First-principles data

## As₄O₆ (I4̄3m)
G0W0 from r2SCAN (with r2SCAN's spin-orbit coupling added) results
calculated least direct gap by G0W0 with spin-orbit coupling: 5.83 eV
calculated excess of the least direct gap over the band gap by G0W0 with spin-orbit coupling: 0.00 eV

## Be₂MgN₂ (P6₃/mmc)
G0W0 from r2SCAN results
calculated least direct gap by G0W0 with spin-orbit coupling: 5.45 eV
calculated excess of the least direct gap over the band gap by G0W0 with spin-orbit coupling: 1.04 eV

## Al₂InAs₃ (Pmn2₁)
G0W0 from r2SCAN (with r2SCAN's spin-orbit coupling added) results
calculated least direct gap by G0W0 with spin-orbit coupling: 1.23 eV
calculated excess of the least direct gap over the band gap by G0W0 with spin-orbit coupling: 0.00 eV

## SnAl₂O₄ (Ama2)
G0W0 from r2SCAN (with r2SCAN's spin-orbit coupling added) results
calculated least direct gap by G0W0 with spin-orbit coupling: 5.92 eV
calculated excess of the least direct gap over the band gap by G0W0 with spin-orbit coupling: 0.04 eV